We ran r²SCAN+rVV10 on an isolated Ru atom adsorbed on the bare (101) facet of anatase TiO$_{2}$ (remark: a lower site may have been missed; it lies within the top layers, so is no ordinary adatom) and found that its d$_{min}$(adatom–O) at the lowest-energy adsorption site is 2.02 Å, its z$_{ad}$ − z$_{top}$(clean) at the lowest-energy site is -0.10 Å, its Bader charge at the lowest-energy site is 0.61 e and its magnitude of the Hirshfeld atomic spin population N↑ − N↓ of the adatom at the minimum-energy site is 0.00 μB.

When a single Ti adatom on bare wurtzite ZnO(10-10) is calculated with r²SCAN+rVV10 (remark: the adatom is metastable, as it's lower once it enters or rearranges the surface; may depend on the cell and k-mesh), the d$_{min}$(adatom–O) at the lowest-energy adsorption site is 1.77 Å, the z$_{ad}$ − z$_{top}$(clean) at the lowest-energy site is 1.25 Å, the Bader charge at the lowest-energy site is 1.36 e and the magnitude of the Hirshfeld atomic spin population N↑ − N↓ of the adatom at the minimum-energy site is 1.09 μB.